Calculated properties

When trigonal Cs3 F9 Rb1 Zn2 (P-3m1) is calculated with r²SCAN, the calculated whole band gap of the insulating spin is 6.12 eV. When K3Cu2CrCl9 (P-3m1) is calculated with r²SCAN+U, the calculated whole band gap of the insulating spin is 1.04 eV. When orthorhombic Pu2 Se3 (Pnma) is calculated with r²SCAN+rVV10, the calculated whole band gap of the insulating spin is 1.39 eV. We ran r²SCAN on Ba3TiIr2O9 (P63/mmc) and found that its calculated whole band gap of the insulating spin is 2.25 eV. When tetragonal Li1 N2 Np1 (I41/amd) is calculated with r²SCAN, the calculated whole band gap of the insulating spin is 2.06 eV. We ran r²SCAN+U on monoclinic Cl6 Cu2 Li1 Mn1 (C2/c) and found that its calculated whole band gap of the insulating spin is 3.91 eV. When YbWF6 (P-1) is calculated with r²SCAN+U, the calculated whole band gap of the insulating spin is 5.31 eV. When monoclinic K3 Pu2 S6 V1 (C2/m) is calculated with r²SCAN, the calculated whole band gap of the insulating spin is 3.28 eV. When cubic K1 Np1 S3 (Pm-3m) is calculated with r²SCAN+rVV10, the calculated whole band gap of the insulating spin is 1.38 eV. When rhombohedral O12 Rb2 Sc1 Te3 (R-3m) is calculated with r²SCAN, the calculated whole band gap of the insulating spin is 2.72 eV. When cubic Al1 Co1 Fe1 Ir1 (F-43m) is calculated with r²SCAN, the calculated whole band gap of the insulating spin is 0.53 eV. We ran r²SCAN+U on double perovskite Sr2FeIrO6 (P21/c) and found that its calculated whole band gap of the insulating spin is 2.88 eV. We ran r²SCAN on CmPN3 (P21) and found that its calculated whole band gap of the insulating spin is 3.24 eV. When orthorhombic Ca1 Mn2 O6 Y1 (Pmn21) is calculated with r²SCAN+U, the calculated whole band gap of the insulating spin is 3.71 eV. When hexagonal Na5 O12 Pu3 (P-62m) is calculated with r²SCAN+U, the calculated whole band gap of the insulating spin is 1.94 eV. When CaPu3Br8 (R-3m) is calculated with r²SCAN+rVV10, the calculated whole band gap of the insulating spin is 5.07 eV. When rhombohedral Cu1 F12 Li6 (R-3) is calculated with r²SCAN, the calculated whole band gap of the insulating spin is 1.00 eV. We ran r²SCAN+U on orthorhombic Cu1 Ni1 O4 Rh1 (Imma) and found that its calculated whole band gap of the insulating spin is 1.91 eV. We ran r²SCAN+U on trigonal Co1 K1 O8 Tc2 (P-3) and found that its calculated whole band gap of the insulating spin is 2.88 eV. We ran r²SCAN+rVV10 on rhombohedral Ce1 Np3 S8 Tl3 (R-3m) and found that its calculated whole band gap of the insulating spin is 2.43 eV. We ran r²SCAN+rVV10 on monoclinic Rb3 S6 U2 Y1 (C2/m) and found that its calculated whole band gap of the insulating spin is 3.09 eV. When orthorhombic CsCuCmS3 (Cmcm) is calculated with r²SCAN+rVV10, the calculated whole band gap of the insulating spin is 2.60 eV. When tetragonal F8 Na1 Sr1 Zn2 (I-4) is calculated with r²SCAN, the calculated whole band gap of the insulating spin is 6.44 eV. We ran r²SCAN on orthorhombic Nb3 O8 (Pmma) and found that its calculated whole band gap of the insulating spin is 2.60 eV. When orthorhombic Ag1 Co2 Cu1 F8 (Cmmm) is calculated with r²SCAN+U, the calculated whole band gap of the insulating spin is 3.68 eV. When cubic As1 Co2 Mn1 (Fm-3m) is calculated with r²SCAN, the calculated whole band gap of the insulating spin is 0.62 eV. We ran r²SCAN+rVV10 on Na2Pu2TiSe6 (C2/m) and found that its calculated whole band gap of the insulating spin is 1.60 eV. We ran r²SCAN+U+rVV10 on monoclinic Cl8 Fe2 Fr3 (C2/m) and found that its calculated whole band gap of the insulating spin is 5.24 eV. We ran r²SCAN+rVV10 on rhombohedral K4 Pu3 S8 Zr1 (R-3m) and found that its calculated whole band gap of the insulating spin is 2.75 eV. We ran r²SCAN+rVV10 on rhombohedral Cs1 S1 Se1 U1 (R3m) and found that its calculated whole band gap of the insulating spin is 2.90 eV. When Li4AlTcO6 (C2) is calculated with r²SCAN, the calculated whole band gap of the insulating spin is 2.67 eV. We ran r²SCAN on rhombohedral Ag3 F12 Sr1 (R-3c) and found that its calculated whole band gap of the insulating spin is 2.25 eV.